{"formula": "V_O near the interface of Al2O3 with cation-terminated In0.5Ga0.5As(001)", "case": "0.0 Å into the amorphous Al2O3 from interface 2, the lower cation-terminated (001) face of In0.5Ga0.5As against Al2O3, at a site bonded to 1 Al + 1 Ga + 1 In", "xc": "HISS", "remark": "one site in one model; one charge is only metastable; not converged with the cell's size; a lower structure may be missing; the same calculation in HSE06 missed its lab check", "thermodynamic charge transition level ε(+2/0) referenced to the In0.5Ga0.5As valence band maximum [eV]": 1.20}